First-principles data

When a film, in (0001) orientation, of Li (approximately 10 Å thick) is calculated with LDA, the density of electronic states g(E) within roughly 0.2 eV on either side of the Fermi level is 0.517 states/eV per atom.
When a (11-20)-oriented surface of WC-type NbN (film 8.9 angstroms in thickness) is calculated with PW91, the density of electronic states g(E) within roughly 0.2 eV on either side of the Fermi level is 0.557 states/eV per atom.
When tetragonal RuCoSi2 [P4/mmm] is calculated with PBE, the density of electronic states g(E) within roughly 0.2 eV on either side of the Fermi level is 0.439 states/eV per atom, the ⟨vF⟩ is 4.074 10⁵ m/s, the shear modulus (VRH average) is 79.21 GPa, the aggregate Young's modulus Y (VRH) is 213.6 GPa, the single-crystal elastic constant C11 is 360.7 GPa and the single-crystal elastic constant C12 is 186.9 GPa.
We ran r²SCAN on a (0001)-oriented surface of hcp Ir (film 15.6 angstroms in thickness) and found that its density of electronic states g(E) within roughly 0.2 eV on either side of the Fermi level is 1.262 states/eV per atom.
When a (110)-oriented surface of tetragonal VTaC2 [P4/mmm] (film 4.4 angstroms in thickness) is calculated with PBEsol, the density of electronic states g(E) within roughly 0.2 eV on either side of the Fermi level is 0.499 states/eV per atom.
When a two-dimensional structure of monoclinic HfTiS2Se2 [Pm] (2L) is calculated with rev-vdW-DF2 (remark: doubtful), the density of electronic states g(E) within roughly 0.2 eV on either side of the Fermi level is 0.119 states/eV per atom.
We ran LDA (VWN) on a (11-20)-oriented surface of trigonal NiAl2 [P-3m1] (film 7.0 angstroms in thickness) and found that its density of electronic states g(E) within roughly 0.2 eV on either side of the Fermi level is 0.564 states/eV per atom.
We ran PBEsol on a (100)-oriented surface of orthorhombic Ag2CuSn [Pmn21] (film 4.6 angstroms in thickness) and found that its density of electronic states g(E) within roughly 0.2 eV on either side of the Fermi level is 0.491 states/eV per atom.
We ran r²SCAN on a (001)-oriented surface of orthorhombic CrB [Cmcm] (film 8.7 angstroms in thickness) (remark: doubtful) and found that its density of electronic states g(E) within roughly 0.2 eV on either side of the Fermi level is 0.565 states/eV per atom, its spin polarization P close to the Fermi level is 18.31 % and its largest local magnetic moment (spin contribution) is 2.355 μB.
We ran PBEsol on a (001)-oriented surface of fcc La (film 5.1 angstroms in thickness) and found that its density of electronic states g(E) within roughly 0.2 eV on either side of the Fermi level is 2.533 states/eV per atom.
When a (100)-oriented surface of tetragonal InBi [P4/nmm] (film 14.9 angstroms in thickness) is calculated with PBE, the density of electronic states g(E) within roughly 0.2 eV on either side of the Fermi level is 0.439 states/eV per atom.
We ran BLYP on cubic NiH [Fm-3m] (remark: doubtful) and found that its density of electronic states g(E) within roughly 0.2 eV on either side of the Fermi level is 0.447 states/eV per atom.